Compound; Space group; System; Functional; Static dielectric constant
lithium niobate-type zinc metagermanate; -; sheared by +1.8% between the [1-100] and [11-20] axes; GGA-PBEsol; 18.9
BaCa4Te5; C2/m; -4.5% biaxial strain in the (001) plane; GGA-PBEsol; 12.8